DFT results

We ran r2SCAN on Cu2ScO4 (C2/c, #15) and found that its theoretical Eg is 0.5 eV. When V3B2 (P4/mbm, #127) is calculated with r2SCAN, Reuss's bound at 300 K, the bulk modulus in the Reuss approximation at T = 300 K from the r2SCAN meta-GGA is 260.6 GPa. When ZnPbBiAs (R3m, #160) is calculated with RPBE (remark: on (11−20)), the EDL capacitance calculated with the RPBE functional is 15.5 μF/cm² and the potential of zero charge (RPBE) is -0.72 V. We ran r2SCAN on Sc2ZrTi2N6 (Cmcm, #63) and found that its shear modulus of elasticity is 147 GPa and its E-modulus is 358 GPa.